DFT results

Task: estimate the DFT-r2SCAN result for Ta3Al [Pm-3n].
Answer: shear modulus 38 GPa and tensile modulus 107 GPa